DFT results

r2SCAN predicts that interstitial Cu at the Σ5 (210)[001] symmetric tilt grain boundary in diamond-cubic Si (most stable interstitial site, charge +1, one solute atom per 0.99 nm²) (remark: not checked against measurements; no finite-size charge correction) has a solute segregation energy, referenced to an interstitial site in bulk Si (negative values favour segregation) of -0.48 eV.